Calculated properties

Compound & Space group & System & Functional & E$_{surf}$ [J m⁻²] \\
\hline
(11$\bar{2}$0)-oriented Ni$_{3}$Ba surface & #166 & thickness t = 12.2 Å & r2SCAN+rVV10 & 1.44 \\